DFT results

## gaseous TaF3
r2SCAN-D4//PBE0-D3(BJ) results
E(triplet) − E(singlet): 34.1 kJ mol⁻¹

## gaseous MoHCp(CO)2
PW6B95-D3(BJ)//ωB97X-D3(BJ) results
singlet–triplet splitting E(T) − E(S): 25.3 kJ mol⁻¹

## gaseous RuOF4
ωB97M-V//PBE0-D3(BJ) results
energy of the triplet relative to the singlet: 43.7 kJ/mol

## gaseous Rh(SiCl3)Cl2
PBE0-D3(BJ)//ωB97X-D3(BJ) results
remark: a ground state's spin is unsure
singlet–triplet splitting E(T) − E(S): -2.1 kJ mol⁻¹

## gaseous YI
r2SCAN-D4//PBE0-D3(BJ) results
E(triplet) − E(singlet): 18.8 kJ mol⁻¹

## gaseous Mo(MeCp)(CO)(NO)
ωB97M-V//ωB97X-D3(BJ) results
singlet–triplet splitting E(T) − E(S): 20.3 kJ mol⁻¹

## gaseous LaBr
r2SCAN-D4//PBE0-D3(BJ) results
remark: a ground state's spin is unsure
E(triplet) − E(singlet): -3.3 kJ mol⁻¹

## gaseous RuO2(OSi(OH)3)2
r2SCAN-D4//ωB97X-D3(BJ) results
singlet–triplet splitting E(T) − E(S): 7.8 kJ mol⁻¹

## gaseous RuO(NH2NH)F3
PBE0-D3(BJ)//ωB97X-D3(BJ) results
singlet–triplet splitting E(T) − E(S): 26.6 kJ mol⁻¹

## gaseous [WMe5]2
r2SCAN-D4//PBE0-D3(BJ) results
E(triplet) − E(singlet): 18.7 kJ mol⁻¹

## gaseous Ir(CH3O)Cl2
PW6B95-D3(BJ)//ωB97X-D3(BJ) results
remark: a ground state's spin is unsure; strong spin-orbit coupling is left out
singlet–triplet splitting E(T) − E(S): 11.3 kJ mol⁻¹

## gaseous ZrMe2
ωB97M(2)//PBE0-D3(BJ) results
remark: a ground state's spin is unsure
E(triplet) − E(singlet): -5.2 kJ mol⁻¹

## gaseous Co(NH2NH)(CO)3
PBE0-D3(BJ)//ωB97X-D3(BJ) results
singlet–triplet splitting E(T) − E(S): 32.8 kJ mol⁻¹

## gaseous CoCp(CO)(SMe2)
r2SCAN-D4//PBE0-D3(BJ) results
remark: a ground state's spin is unsure
E(triplet) − E(singlet): 55.4 kJ mol⁻¹

## gaseous Os(PF3)3
r2SCAN-D4//PBE0-D3(BJ) results
remark: a ground state's spin is unsure
E(triplet) − E(singlet): 13.0 kJ mol⁻¹

## gaseous Pd(C5Me5)2
PBE0-D3(BJ) results
remark: a ground state's spin is unsure
E(triplet) − E(singlet): 11.9 kJ mol⁻¹

## gaseous As(NMe2)
r2SCAN-D4//PBE0-D3(BJ) results
remark: a ground state's spin is unsure
E(triplet) − E(singlet): -4.6 kJ mol⁻¹

## gaseous Ni(thd)2, thd: 2,2,6,6-tetramethyl-3,5-heptanedionato
ωB97M-V//PBE0-D3(BJ) results
remark: spin-contaminated; a ground state's spin is unsure
E(triplet) − E(singlet): 9.7 kJ mol⁻¹

## gaseous Ru(CO)3
ωB97M(2)//PBE0-D3(BJ) results
E(triplet) − E(singlet): 52.9 kJ mol⁻¹

## gaseous NbCp(CO)3
ωB97M-V//ωB97X-D3(BJ) results
singlet–triplet splitting E(T) − E(S): 7.8 kJ mol⁻¹

## gaseous MoH2CpI
PBE0-D3(BJ)//ωB97X-D3(BJ) results
singlet–triplet splitting E(T) − E(S): 28.8 kJ mol⁻¹

## gaseous Ni(dmap)2, dmap: 1-dimethylamino-2-propoxide
ωB97M-V//PBE0-D3(BJ) results
remark: a ground state's spin is unsure
energy of the triplet relative to the singlet: 15.9 kJ/mol

## gaseous RhCp(CO)
r2SCAN-D4//ωB97X-D3(BJ) results
singlet–triplet splitting E(T) − E(S): -1.4 kJ mol⁻¹

## gaseous RuHCl3
ωB97M-V//ωB97X-D3(BJ) results
remark: a ground state's spin is unsure
singlet–triplet splitting E(T) − E(S): 3.0 kJ mol⁻¹

## gaseous Mo(OtBu)4
ωB97M-V//PBE0-D3(BJ) results
remark: a ground state's spin is unsure
E(triplet) − E(singlet): 3.7 kJ mol⁻¹

## gaseous WO2
PW6B95-D3(BJ)//ωB97X-D3(BJ) results
remark: spin-contaminated
singlet–triplet splitting E(T) − E(S): 18.5 kJ mol⁻¹

## gaseous WOF2
ωB97M(2)//PBE0-D3(BJ) results
energy of the triplet relative to the singlet: 30.5 kJ/mol

## gaseous RhH(SiH3)Cl3
r2SCAN-D4//ωB97X-D3(BJ) results
remark: a ground state's spin is unsure; a species has a lower, rearranged form
singlet–triplet splitting E(T) − E(S): -2.6 kJ mol⁻¹

## gaseous MoCpI(CO)2
r2SCAN-D4//ωB97X-D3(BJ) results
singlet–triplet splitting E(T) − E(S): 3.7 kJ mol⁻¹

## gaseous Os(CO)3
ωB97M(2)//PBE0-D3(BJ) results
E(triplet) − E(singlet): 54.4 kJ mol⁻¹

## gaseous HfCl2
r2SCAN-D4//PBE0-D3(BJ) results
E(triplet) − E(singlet): 16.6 kJ mol⁻¹

## gaseous [W(NMe2)5]2
ωB97M-V//PBE0-D3(BJ) results
remark: spin-contaminated; a ground state's spin is unsure
E(triplet) − E(singlet): 0.0 kJ mol⁻¹